Calculated properties

compound  space group  case  functional  remark  result
TiSTe  -  sheet, +2% biaxial strain in its plane  PBE  -  energy relative to the unstrained cell 5.781 meV/atom; mean in-plane stress, positive in tension 1.315 N/m
zinc-blende SiC  -  -0.5% biaxial strain in the (001) plane  PBEsol  -  energy relative to the unstrained cell 0.718 meV/atom; mean in-plane stress, positive in tension -2.186 GPa
cubic Hf3N4  I-43d  -2% biaxial strain in the (111) plane  PBE  doubtful  energy relative to the unstrained cell 12.67 meV/atom
Ga4TeSeS2  P3m1, No. 156  -1% uniaxial strain along [1-100]  PBE+D3(BJ)  -  energy relative to the unstrained cell 0.716 meV/atom; uniaxial stress, positive in tension -0.854 GPa
anatase TiO2  -  -3% biaxial strain in the (110) plane, other dimensions held  Buckingham (force field)  -  energy relative to the unstrained cell 24.79 meV/atom; mean in-plane stress, positive in tension -12.46 GPa
CdHg2ZnTe4  Pmm2, No. 25  +2.4% uniaxial strain along [001], other dimensions held  PBE  -  energy relative to the unstrained cell 2.750 meV/atom; uniaxial stress, positive in tension 1.124 GPa
BN  -  nanosheet, -0.75% biaxial strain in its plane  LDA  -  energy relative to the unstrained cell 3.607 meV/atom; mean in-plane stress, positive in tension -2.882 N/m
CdMnCl4  -  nanosheet, +2% uniaxial strain in its plane, at right angles to a shortest lattice vector  PET-OMat-S (machine-learned potential)  -  energy relative to the unstrained cell 1.355 meV/atom; uniaxial stress, positive in tension 0.511 N/m
Ag2CuSn  P21/m  +2% biaxial strain in the (001) plane  PET-MAD-S 1.6 (machine-learned potential)  -  energy relative to the unstrained cell 2.388 meV/atom; mean in-plane stress, positive in tension 1.165 GPa
hexagonal-diamond Ge  P63/mmc  -2.4% biaxial strain in the (0001) plane  PET-MAD-S 1.6 (machine-learned potential)  -  energy relative to the unstrained cell 12.96 meV/atom; mean in-plane stress, positive in tension -3.957 GPa
SnGe2Si3N8  Pm, No. 6  +1.2% biaxial strain in the (010) plane  r2SCAN  -  energy relative to the unstrained cell 4.368 meV/atom; mean in-plane stress, positive in tension 4.873 GPa
Ga2NAs  P3m1  +2.4% biaxial strain in the (0001) plane, other dimensions held  MACE-MPA-0+D3(BJ) (machine-learned potential)  -  energy relative to the unstrained cell 10.07 meV/atom; mean in-plane stress, positive in tension 3.908 GPa
L12 Cu3Ag  Pm-3m, No. 221  +1% biaxial strain in the (001) plane  PET-OMat-S (machine-learned potential)  -  energy relative to the unstrained cell 0.708 meV/atom; mean in-plane stress, positive in tension 0.823 GPa
CaCu5-type LaCo5  -  +1% biaxial strain in the (0001) plane  SevenNet-l3i5 (machine-learned potential)  -  energy relative to the unstrained cell 1.424 meV/atom; mean in-plane stress, positive in tension 1.548 GPa
SiCO4  C2221, No. 20  -1.2% uniaxial strain along [001]  MACE-MPA-0 (machine-learned potential)  -  energy relative to the unstrained cell 0.411 meV/atom; uniaxial stress, positive in tension -1.032 GPa
Pb2ZrTiO6  Amm2, No. 38  +3% biaxial strain in the (001) plane  MACE-MPA-0 (machine-learned potential)  -  energy relative to the unstrained cell 19.12 meV/atom; mean in-plane stress, positive in tension 6.868 GPa